Computed values

* Hf5Fe4Al (P4/mmm): HISS net magnetic moment 0.13 μB/atom
* Cd5Se2Te3 (Immm): DFT (r2SCAN) formation energy -0.48 eV/atom
* MgZn5S6 (C222): M05 reflectance at 589 nm 13.74 %, refractive index at 589 nm 2.178, extinction coefficient at 589 nm 0.000, refractive index at 193 nm 3.041, extinction coefficient at 193 nm 0.715
* RbKMoCl4Br2 (C2), -2.4% uniaxial strain along [001]: DFT (r2SCAN) net magnetic moment 0.22 μB/atom
* Cs3RbNa2BiAs (P3m1): DFT (r2SCAN) mean electron effective mass 0.15 m_e
* delafossite PdCoO2 (R-3m): r2SCAN+rVV10 volume 10.1 Å³/atom
* SrRhO6Br (P312), on the lattice of SrRhO6I: CAM-B3LYP calculated band gap 5.51 eV
* RuPd3Ni2Si3 (Amm2): PET-OMat-S (machine-learned potential) shear modulus (Hill average) 61.93 GPa, Young's modulus (Hill average) 167.3 GPa, Poisson's ratio (Hill average) 0.351, longitudinal speed of sound in a polycrystal 5.576 km/s, transverse speed of sound in a polycrystal 2.673 km/s, elastic Debye temperature 378.2 K